Crystal & System & Method & Remark & Nuclear stopping power per unit atomic number density at 187 eV [eV Å²] & Nuclear stopping power per unit atomic number density at 562 eV [eV Å²] & Nuclear stopping power per unit atomic number density at 1873 eV [eV Å²] & Nuclear stopping power per unit atomic number density at 5620 eV [eV Å²] \\
\hline
isolated neutral Kr–Mo atom pair & lowest-lying state found, classical elastic scattering, repulsive part of the interaction, Mo initially at rest, vs. Kr lab kinetic energy & scalar-relativistic r²SCAN & not checked against measurements & 458 & 852 & 1500 & 2350 \\